{"formula": "TiCu2Ag6", "sg": "Immm, no. 71", "xc": "DFT (r2SCAN)", "avg. distance from Ag to its 12 NNs [Å]": 2.836}
{"formula": "Li2Ta2Se3S", "sg": "P3m1", "case": "Cl substituting for Se (site 3 of 3), 1 in 12", "xc": "PET-OMAD-S (machine-learned potential)", "substitution energy E_sub [eV]": 0.65}
{"formula": "ordered In0.75Ga0.25Te0.5Se0.5", "sg": "Pm, no. 6", "xc": "DFT-LDA", "remark": "doubtful: the gap is so narrow that the bands may be inverted", "harmonic mean of the directional hole effective masses [m_0]": 0.119}
{"formula": "Ti5Mo3C2N2", "sg": "C2, no. 5", "case": "neutral point defect v_Ti (site 1 of 4), 36 atoms per supercell", "xc": "DFT (r2SCAN)", "density of electronic states g(E) within roughly 0.4 eV on either side of the Fermi level [states/eV per atom]": 0.507}
{"formula": "InSb2S4F", "case": "sheet", "xc": "HISS", "electron affinity [eV]": 3.81}
{"formula": "HfZrC2", "sg": "P3m1", "case": "Sc substituting for Zr (site 2 of 3), 1 in 9", "xc": "DFT (r2SCAN)", "density of electronic states g(E) within roughly 0.4 eV on either side of the Fermi level [states/eV per atom]": 0.152}
{"formula": "CrN2 (chromium dinitride)", "sg": "P6_3/mmc, no. 194", "case": "point defect W_Cr, 1 of 18 replaced", "xc": "DFT (r2SCAN)", "a [Å]": 2.728, "cell length c [Å]": 7.346, "average distance from the dopant site to its 6 nearest neighbors [Å]": 2.018, "ΔV_atom/V_atom [%]": 1.411}
{"formula": "(11-20) Ir3Si2 surface", "sg": "P-3m1, no. 164", "case": "4.0 Å thick", "xc": "HSE12", "calculated band gap [eV]": 0.00}
{"formula": "Hf2CuGe", "sg": "P21/m", "case": "(100) surface, 9.9 Å film", "xc": "DFT (PBEsol)", "surface formation energy [J/m²]": 1.83}
{"formula": "Nb6WIr", "sg": "Amm2, no. 38", "xc": "DFT (r2SCAN)", "a [Å]": 4.572, "unit-cell parameter b [Å]": 6.488, "cell length c [Å]": 9.198}
{"formula": "CuBiO3", "case": "(001) film, about 13 Å thick (on the ordered crystal's own axes), with As for the outermost Bi", "xc": "DFT (PBEsol)", "calculated band gap [eV]": 0.38}
{"formula": "Bi3SbTe6", "sg": "P2_1/m, no. 11", "xc": "DFT (r2SCAN)", "remark": "without LO-TO splitting", "highest-frequency Γ mode without LO–TO splitting [cm^-1]": 167}
{"formula": "(110) FePt8 surface", "sg": "I4/mmm, no. 139", "case": "11.7 Å thick", "xc": "hybrid DFT (HSE06)", "remark": "doubtful", "E_vac − EF [eV]": 5.45}
{"formula": "FePtPd2Ni4", "sg": "Pmmm", "case": "neutral Fe-on-Pt antisite, 32-atom cell, from the pure elements", "xc": "DFT (r2SCAN)", "remark": "doubtful: it includes the strain energy of another functional's geometry", "ΔEf [eV]": -0.22}
{"formula": "Nb8Mn", "sg": "I4/mmm, no. 139", "xc": "r2SCAN+rVV10", "mean atomic volume [A^3/atom]": 17.0}
{"formula": "Sc4Cu4PO7", "sg": "Cm, no. 8", "case": "small pair separation", "xc": "r2SCAN+rVV10", "remark": "doubtful: it includes the strain energy of another functional's geometry", "pair interaction energy (negative = attractive) [eV]": -2.568}